| formula | system | theory | remark | result |
|---|---|---|---|---|
| V_O in a-In-Zn-O (In:Zn = 1:2) | model 7 (156 atoms/cell) | r2SCAN | a learned potential made the glass; not checked against measurements; the RPA puts such levels lower in energy; corrected for the glass's own relaxation | thermodynamic (+2/0) level measured downwards from the conduction band minimum, with the site optimized separately for each charge state -0.88 eV |
| reaction intermediate for the protolytic cleavage AlCl₃ + N₂H₄ → Al(NH₂NH)Cl₂ + HCl (gas phase) | singlet, whose only reacting bonds are the old H-N and the new Al-N, off the path | ωB97X-D3(BJ) | - | distance between the Al and Cl atoms whose bond is broken in the reaction 3.98 Å; Mayer bond order of the reaction's scissile Al–Cl bond 0.04; distance between the H and N atoms whose bond is broken in the reaction 1.08 Å; Mayer bond order of the reaction's scissile H–N bond 0.80; Al-N internuclear distance for the bond formed in going from reactants to products 1.91 Å; Mayer bond order (MBO) of the Al–N bond created during the reaction 1.34 |
| N impurity at the Σ7 (321)[1̄11] symmetric tilt grain boundary of face-centered cubic Ir | areal solute density 1/0.83 nm⁻² | PBEsol | the same calculation in r2SCAN missed its lab check | E_seg at the most stable segregation site, relative to an interstitial site in bulk Ir (negative if bound) -1.25 eV |
| dissociation of adsorbed CH₃C(CH)CH₃ into adsorbed CH₃C(C)CH₃ and H on Rh(111) | - | rev-vdW-DF2 | this method missed its lab check | activation barrier relative to the adsorbed reactant 0.11 eV |
| amorphous InGaZnO₄ with a low mass density of 5.53 g cm⁻³ | O atom (bonded to 1 In and 3 Zn; to 2 In and 2 Zn without the defect; 2.86 Å from the defect) at an O vacancy holding one H (charge -1; as H on metal; the missing O was bonded to 3 In and 1 Ga; nearest metals Ga at 2.0 Å, In at 2.2 Å, In at 2.3 Å, In at 2.7 Å and In at 3.0 Å) | r2SCAN | not checked against measurements; a learned potential made the glass; metals trap two of the electrons, and in HSE06 such forms are almost never as stable as charge +1; without the cell's charged background, about 0.2 eV higher per unit of positive charge; with the core hole its sign may differ | initial-state chemical shift of the O 1s binding energy from its mean in the defect-free film -0.15 eV; initial-state ΔBE(O 1s) vs. the same atom without the defect 0.04 eV |
| Cl-covered Si(001)-2×1 | reaction SiH4(g) + Cl* → SiH3* + HCl(g) (exchange with a surface group; the two bonds swap partners) at a surface Ge atom next to Si, 2.36 nm² cell | RPBE//r2SCAN+rVV10 | not checked against measurements | E_ads before reaction (negative = bound) 0.08 eV |
| W_6/O-TiN(111) (full O layer on the next N sites) | unreacted with the surface | RPBE | the same calculation in r2SCAN+rVV10 missed its lab check; an idealized termination | energy of the heaped or upright form less the flat-lying form -0.75 eV |
| amorphous In-Ga-Zn-O (In:Ga:Zn = 3:2:1) | metal atom (of those within 4 Å) whose 1s level changes most at interstitial H (charge +1) | r2SCAN ΔSCF | not checked against measurements; a learned potential made the glass; without the cell's charged background, about 0.2 eV higher per unit of positive charge; some sites include a lasting rearrangement of the glass | avg. ΔBE(In 3d) (4 In sites, vs. mean In BE of the defect-free film) 0.29 eV; lowest In 3d binding energy shift among 4 In sites with respect to the In average in the defect-free film 0.05 eV; ΔBE(In 3d) relative to the In mean in the defect-free film (max of 4 In sites) 0.67 eV |
| amorphous SiO₂ with 4.1 OH/nm² | reaction [C2H3O2]* + Ru(EtCp)(NC4H4) → EtCp* + [C2H3O2]Ru(NC4H4) (Ru(EtCp)(NC4H4) = (ethylcyclopentadienyl)(pyrrolyl)ruthenium) at a full inhibitor layer of acetic acid (bound by AcOH + OH* → C2H3O2* + H2O; 3.4 per nm²), less one molecule per cell,, 1.45 nm² periodic slab model | r2SCAN+rVV10 | not checked against measurements; one patch of a glass that a learned potential made; the slab has a lower form | ΔE_rxn (separated reactants → adsorbed products) 1.38 eV; reaction energy from the separated reactants to the separated products 2.96 eV |
| Cu adatom (single) on Cu(111), top layer Cu_3W in composition | - | transition-state theory on PBEsol | not checked against measurements; the added element's arrangement is assumed; the prefactor is assumed, and may be tenfold off | adatom-surface atom exchange rate per path at 25 °C 32000 s⁻¹; adatom-surface atom exchange rate per path at 100 °C 1.2e+06 s⁻¹; adatom-surface atom exchange rate per path at 250 °C 7.2e+07 s⁻¹; adatom-surface atom exchange rate per path at 400 °C 7e+08 s⁻¹ |
| the gas-phase reaction PbH2 → PbH + H | - | ωB97M-V//PBE0-D3(BJ) | spin-orbit coupling is treated only roughly | BDE_298 209.8 kJ mol⁻¹; ΔG (298 K, 1 bar) 181 kJ mol⁻¹; ΔG (500 K, 1 bar) 160 kJ mol⁻¹; ΔG (700 K, 1 bar) 139 kJ mol⁻¹ |
| the reaction Mo(PhEt)2* → Mo(cyclo[C(CHCH3)CHCHCHCHCH])(PhEt)* + H* on Mo(110) | PhEt: ethylbenzene | harmonic transition-state theory on rev-vdW-DF2 | this method missed its lab check on barriers | log10 of the forward rate constant in s⁻¹ at 200 °C 10.6; log10 of the forward rate constant in s⁻¹ at 300 °C 11.1; log10 of the forward rate constant in s⁻¹ at 400 °C 11.5; log10 of the site-normalized backward rate constant in s⁻¹ at unit coverages, 300 °C -21.1; log₁₀ of the surface reaction probability per collision from the gas phase at 300 °C 0.0 |